## YAu/Ga2AsSb(001) metal-semiconductor junction
r²SCAN results
γ_int: -0.61 J m-2

## TaN on F-terminated diamond(001)
r²SCAN results
γ_int: -3.33 J m-2

## barium monosilicide/In2AsP(001) metal-semiconductor junction
r²SCAN results
γ_int: -0.66 J m-2

## ytterbium/cadmium sulfide (000-1) metal-semiconductor junction
r²SCAN results
γ_int: -5.06 J m-2

## molybdenum mononitride/silicon(100) metal-semiconductor junction
r²SCAN results
γ_int: -0.02 J m-2

## CuS on GaN(000-1)
r²SCAN results
γ_int: 0.64 J m-2

## Yb on Ge(001)
r²SCAN results
γ_int: -2.04 J m-2

## Ta2AlC/H-terminated diamond(100) metal-semiconductor junction
r²SCAN results
γ_int: 2.88 J m-2

## YRh5/AlGaN2(0001) metal-semiconductor junction
r²SCAN results
γ_int: 0.04 J m-2

## tantalum nitride/cadmium telluride (001) metal-semiconductor junction
r²SCAN results
γ_int: 0.68 J m-2

## Ni2In/germanium(110) metal-semiconductor junction
r²SCAN results
γ_int: 0.39 J m-2

## MoN on AlGaAs2(001)
r²SCAN results
γ_int: -0.20 J m-2

## NbCo2/gallium antimonide (110) metal-semiconductor junction
r²SCAN results
γ_int: 0.75 J m-2

## ScCo2/4H-SiC(0001) metal-semiconductor junction
r²SCAN results
γ_int: 1.33 J m-2

## hafnium digermanide/AlGaN2(000-1) metal-semiconductor junction
r²SCAN results
γ_int: 0.70 J m-2

## IrSn2/AlGaN2(10-10) metal-semiconductor junction
r²SCAN results
γ_int: 1.86 J m-2

## PtSn2/InAlAs2(001) metal-semiconductor junction
r²SCAN results
γ_int: 0.94 J m-2

## Ti2Ga3/InGaP2(110) metal-semiconductor junction
r²SCAN results
γ_int: 0.62 J m-2

## Er3Si5 on InAlP2(001)
r²SCAN results
γ_int: -0.16 J m-2

## tantalum nitride/gallium antimonide (100) metal-semiconductor junction
r²SCAN results
γ_int: 1.06 J m-2

## CuTe on 4H-SiC(000-1)
r²SCAN results
γ_int: 1.62 J m-2

## Y3Si5/AlGaN2(000-1) metal-semiconductor junction
r²SCAN results
γ_int: 0.37 J m-2

## ErAu/AlGaAs2(110) metal-semiconductor junction
r²SCAN results
γ_int: -0.04 J m-2

## tantalum nitride/β-Ga2O3(100) metal-semiconductor junction
r²SCAN results
γ_int: -0.35 J m-2

## diiron arsenide/gallium nitride (0001) metal-semiconductor junction
r²SCAN results
γ_int: 1.38 J m-2

## triiron silicide/cadmium sulfide (000-1) metal-semiconductor junction
r²SCAN results
γ_int: 1.25 J m-2

## vanadium nitride/zinc selenide (001) metal-semiconductor junction
r²SCAN results
γ_int: 1.08 J m-2

## ytterbium/O-terminated diamond(100) metal-semiconductor junction
r²SCAN results
γ_int: -6.46 J m-2